Task: estimate the r2SCAN result for CoSi31 (space group #1) (middle pair) (remark: doubtful: a label or description may not fit the structure that was computed).
Answer: binding energy Eb of the defect pair (negative for attraction) 0.236 eV

Task: estimate the r2SCAN+SOC result for Sr9Al8SnSi18 (space group C2/m) (close pair) (remark: doubtful: it includes the strain energy of another functional's geometry).
Answer: binding energy Eb of the defect pair (negative for attraction) 0.063 eV

Task: estimate the HSEsol result for SrMo6PS7 (space group #1) (middle pair) (remark: doubtful: it includes the strain energy of another functional's geometry).
Answer: binding energy Eb of the defect pair (negative for attraction) -0.836 eV

Task: estimate the PET-OMAD-S (machine-learned potential) result for Nb9SeS8 (space group #160) (close pair).
Answer: binding energy Eb of the defect pair (negative for attraction) -0.052 eV

Q: What does r2SCAN give for Be3Cd12As2Se13 (space group #82) (far pair)?
A: The binding energy Eb of the defect pair (negative for attraction) is -0.114 eV.

Q: What does HSE06 give for CaNb11Au4 (space group #9) (far pair) (remark: doubtful: it includes the strain energy of another functional's geometry)?
A: The binding energy Eb of the defect pair (negative for attraction) is 0.060 eV.

Task: estimate the PBEsol result for Mo10B5C (space group Cmme) (middle pair) (remark: doubtful: the cell, or its vacuum, may be too small for this result).
Answer: binding energy Eb of the defect pair (negative for attraction) 0.051 eV

Task: estimate the r2SCAN result for Al13Ge2P10Sb5 (space group #5) (far pair).
Answer: binding energy Eb of the defect pair (negative for attraction) -0.150 eV